First-principles data

Compound & System & Functional & Remark & Result \\
\hline
the reaction SiBrI* → SiBr* + I* on Si-terminated NbSi2(10-12) & - & rev-vdW-DF2 & not checked against measurements & reaction energy with each species adsorbed separately -1.00 eV \\
hydroxylated m-HfO2(-111), OH_t = 2.3 nm⁻² and OH_br = 2.3 nm⁻² (t = terminal, br = bridging) & reaction O-H* + SiH3(NSi2H6) → O-SiH3* + disilazane (first ligand exchange), cell cross-section 1.31 nm² parallel to the surface & r²SCAN+rVV10 & not checked against measurements; other bonds change too & ΔE_rxn from the separated reactants to the separated products -0.55 eV; energy of reaction from isolated reactants to adsorbed products, before any product desorbs -1.02 eV; product desorption energy 0.47 eV \\
elementary step HCOOH* → CHOH* + O* on Cl-covered Mo(110) with 8.9 preadsorbed Cl atoms per nm² & 1.12 nm² of surface per periodic cell & RPBE//rev-vdW-DF2 & not checked against measurements; the layer rearranges into a higher form than its reference, and a lower one may exist & reaction energy with each species adsorbed separately 0.83 eV \\
CH2C(C)CH2* → CH2C(C)CH* + H* on Ru(10-11) & - & optB88-vdW//rev-vdW-DF2 & not checked against measurements & reaction energy with each species adsorbed separately -0.02 eV \\